Simulation summary

Within DFT (PBE), rhombohedral ordered MgS0.5Se0.5 (11-20) (R-3m, no. 166) (slab thickness = 3.8 Å) (remark: doubtful: it includes the strain energy of another functional's geometry) is found to have a surface energy γ of 0.52 J m⁻².

The (10-10) surface plane of bromellite (BeO) (slab thickness = 11.7 Å) was studied in DFT (PBE), where its E_vac − E_CBM equals 1.34 eV. As measured, BeO (P63mc) has an electron affinity of 1.5 eV.

SnSiO4 (I41/amd) was studied in DFT (PBE), where its volume per atom equals 11.0 Å³/atom.

Within SevenNet-0 (machine-learned potential), a neutral Li interstitial in CuAu-ordered InGaSb2 (P-4m2) (32-atom cell, from the pure elements) is found to have a defect formation energy of -0.55 eV.

Within DFT (PBEsol), the (100) surface of SrPd2As2 (I4/mmm) (4.4 Å film) is found to have a surface energy γ of 0.81 J m⁻².

Within rVV10, the (010) surface of SiGe (Pmm2) (13.9 Å film, hydrogen-capped) is found to have an E_vac − E_CBM of 3.68 eV.

A neutral Pt-on-Se antisite (next to 2 Pd and 1 Se) in PtPdSe2S2 (P-1) (24-atom cell, from the pure elements) was studied in rev-vdW-DF2, where its defect formation energy equals 1.49 eV.

Within DFT (PBE), Cu substituting for Pd in PdNiAuAg (Cm) (25% Cu) (remark: doubtful) is found to have an average DOS within approximately ±0.4 eV of the Fermi level of 0.851 states/eV per atom and a degree of spin polarisation around E_F of -24.97 %.

Within PBE+D3(BJ), monoclinic LaYC2I2 (Cm, no. 8) is found to have a lattice parameter a of 7.388 angstrom, a length of lattice vector b of 3.969 angstrom, a c-axis lattice parameter of 10.55 angstrom, a density of 5.441 g/cm3, a nearest-neighbor distance averaged over all atoms of 2.301 angstrom and a β (conventional cell) of 93.52 degrees.

Within DFT (PBEsol), a neutral In interstitial in trigonal In5GaP6 (P3m1, no. 156) (calculated in a cell of 36 atoms) (remark: doubtful) is found to have a total magnetic moment per cell of 0.023 Bohr magnetons and a largest atomic spin magnetic moment of 0.002 Bohr magnetons.

cubic Ca6SnGeO2 (Fm-3m, no. 225) was studied in PBEsol+D3 (remark: doubtful), where its VRH shear modulus G equals 52.92 GPa, its aggregate Young's modulus Y (VRH) equals 124.5 GPa, its Poisson's ratio (Voigt–Reuss–Hill average) equals 0.176, its speed of sound (longitudinal, polycrystalline) equals 6.017 km/s, its polycrystalline transverse sound velocity equals 3.774 km/s and its Debye temperature from elastic constants equals 450.4 K.

Ba2SrZrSn2O9 (P3m1) was studied in DFT (PBE), where its electron effective mass equals 0.32 m0.

A film, in (11-20) orientation, of CdS (approx. thickness 8 Å, Se instead of the outermost S) was studied in DFT (PBE), where its E_vac − E_CBM equals 4.20 eV.

OsRuFe6C8 (R3) was studied in PET-OMat-S (machine-learned potential), where its enthalpy of formation equals 0.54 eV/atom.

The (001) surface of YSc2N3 (Immm) (19.5 Å film) was studied in DFT (PBE), where its WF equals 3.58 eV.

The (10-10) surface plane of lonsdaleite (C) (d_slab = 10.8 Å, hydrogen termination) was studied in PBE+D3(BJ), where its E_vac − E_CBM equals 0.90 eV.